When Sc2O2Se (space group P-3m1, trigonal) is calculated with r2SCAN, the calculated band gap is 1.43 eV.

When Hf3PbSi4O16 (space group P-4m2, tetragonal) is calculated with r2SCAN+rVV10, the volume is 10.9 Å³/atom.

We ran r2SCAN on PtRh2Re (space group P4mm, tetragonal) (remark: the magnetic order is undecided) and found that its largest atomic moment is 0.43 μB, its magnetisation is 0.11 T, its size of the spin polarisation at Fermi level is 15 % and its lead of parallel spins over the best other order is 1 meV per magnetic atom.

We ran r2SCAN (on a learned potential's structures, which DFT didn't relax again where its forces were small, with any size correction from that potential's own relaxations) on Na3SbO3 (space group I-43m) and found that its migration barrier for Na by vacancies in all three directions is 0.64 eV.

We ran r2SCAN on Cu2O:N ([N] = 10^15.1 cm⁻³, growth temperature 700 °C, anion share 0) and found that its log10 of the holes per cm³ is 19.39.

When YOBr (space group Pmmn, orthorhombic) is calculated with r2SCAN+rVV10, the energy of formation is -3.18 eV/atom.

When Zn2OsH6 (space group P2_1/c, monoclinic) is calculated with r2SCAN, the energy above competing phases is -17 meV/atom.

We ran r2SCAN on κ-Co3AlC (space group Pm-3m) and found that its density is 6.97 g/cm³, its energy above competing phases is 112 meV/atom, its cohesive energy is 5.18 eV/atom and its states at Fermi level is 0.35 per eV per atom.

When the −2% strained Pt3Pd/Ir(111) surface at 10000 Pa and 75 °C is calculated with PBE, the lowest exchange energy with the second layer is 0.38 eV, the barrier of O + H is 0.86 eV, the barrier of OH + H is 0.30 eV and the log10 of the cleaning time in seconds is -0.73.

We ran HSE06 on Ag4Ba3S5 (space group P6_3/mmc, hexagonal) and found that its calculated band gap is 1.97 eV.

When the (001) face of Ga4NiPa2Sb2 (space group I4/mmm, tetragonal) is calculated with PET-MAD, on a structure that it relaxed and DFT didn't, the adsorption energy of H by a learned potential, which relaxed the structure is 0.21 eV, the adsorption energy of CO by a learned potential, which relaxed the structure is -1.34 eV and the adsorption energy of H less that of CO by a learned potential, which relaxed the structure is 1.55 eV.

We ran PBE on CaRuSi (space group P4/nmm) and found that its density is 4.62 g/cm³, its energy above competing phases is -55 meV/atom, its cohesive energy is 5.06 eV/atom and its states at Fermi level is 0.35 per eV per atom.